Calculated properties

compound & space group & case & method & remark & highest zone-center phonon frequency [cm-1] \\
\hline
La$_2$BiAlO$_6$ & #225 & - & MACE-MPA-0 (machine-learned potential) & without LO-TO splitting & 750 \\
Mg$_2$TlIn & #216 & - & PET-OMat-S (machine-learned potential) & without LO-TO splitting & 163 \\
B$_3$PAsSb & #156 & - & PET-OMAD-S (machine-learned potential) & without LO-TO splitting & 742 \\
ZrTiSe4 & P2/c & - & GGA-PBEsol & without LO-TO splitting & 259 \\
ordered Si$_{0.125}$Ge$_{0.875}$ & #215 & -1.6% biaxial strain in the (111) plane & PET-OMAD-S (machine-learned potential) & without LO-TO splitting & 384 \\
Cu$_3$Co$_5$ & #25 & - & EAM (force field) & without LO-TO splitting & 303 \\
ordered Ga$_{0.5}$Al$_{0.5}$Sb & #115 & +3% uniaxial strain along [110], other dimensions held & GGA-PBE & without LO-TO splitting & 304 \\
NbN & #109 & -1.5% biaxial strain in the (001) plane & r²SCAN & without LO-TO splitting & 594 \\